Simulation summary

compound & symmetry & functional & density of states at the Fermi energy [per eV per atom] \\
\hline
Ce2NpN2Se2 & C2/m, no. 12 & r²SCAN & 0.10 \\
Pd-Ag-Au compound Pd5Ag4Au & P4/mmm, no. 123 & r²SCAN & 0.39 \\
PrMg2Cu9 & P63/mmc & r²SCAN & 0.37 \\
YNi3P2 (yttrium nickel phosphide) & C2/m, no. 12 & r²SCAN & 0.50 \\
Hf-Ti-Mn compound HfTi2Mn9 & C2/m, no. 12 & r²SCAN & 0.58 \\
Sc-Ag compound Sc6Ag5 & Immm, no. 71 & r²SCAN & 0.76 \\
Sc3PbC (scandium lead carbide) & Pm-3m, no. 221 & r²SCAN & 0.51 \\
Sr5Ni2Sb (strontium nickel antimonide) & I4/mcm, no. 140 & r²SCAN & 0.67 \\